Calculated properties

We ran DFT (PBEsol) on Au6Mn5 (Immm) (remark: not the ground state) and found that its atomic volume is 16.3 A^3/atom.

When Ti2Ru7 (Fmmm) is calculated with r2SCAN+rVV10, the atomic volume is 14.4 A^3/atom.

We ran HSE06 hybrid DFT on wurtzite zinc polonide (+3% biaxial strain in the (0001) plane) and found that its calculated Eg is 0.26 eV.

We ran r2SCAN+rVV10 on CoNiSi2 (Pmc2_1) (-1% biaxial strain in the (001) plane) and found that its DOS within ~0.2 eV of EF is 0.312 states/eV per atom.